DFT results

| Compound | Symmetry | Case | Functional | Result |
|---|---|---|---|---|
| NiCuIn | P3m1 | - | PBE | formation energy 0.04 eV/atom |
| GeSi₃ | P4̄m2 | ε_biax = +1.2% in the (100) plane | Tersoff (force field) | energy relative to the unstrained cell 3.526 meV/atom; mean in-plane stress, positive in tension 2.241 GPa |